1. CH₄ adsorbed at the bare (110) facet of InAs, not dissociated, surface concentration 0.64E14 cm-2: r2SCAN+rVV10 net QTAIM charge of the adsorbate -0.02 e, E_vac(after adsorption) − E_vac(before adsorption) -0.11 eV
2. Al(CH3)2 adsorbed on Al/Ir-terminated IrAl(110) precovered with 2.9 PF3 per nm², 1.02 nm² cell: rev-vdW-DF2 (remark: a bond is so stretched that an adsorbate may be little more than its pieces) net atoms-in-molecules (AIM) charge of the adsorbate 1.09 e, work function change upon adsorption, ΔΦ -0.43 eV, top harmonic vibrational frequency of the adsorbed species 3034 cm-1
3. benzene adsorbed on Si(111), with one H on each top Si atom, not dissociated, surface concentration 0.87E14 cm-2: r2SCAN+rVV10 net QTAIM charge of the adsorbate 0.01 e, E_vac(after adsorption) − E_vac(before adsorption) -0.07 eV
4. AlH3(N(CH3)3) adsorbed on Al/Co-terminated CoAl(110) precovered with 14.3 Al per nm², slab cell with a surface area of 0.91 nm²: rev-vdW-DF2 net atoms-in-molecules (AIM) charge of the adsorbate -1.21 e, work function change upon adsorption, ΔΦ -1.51 eV, top harmonic vibrational frequency of the adsorbed species 3047 cm-1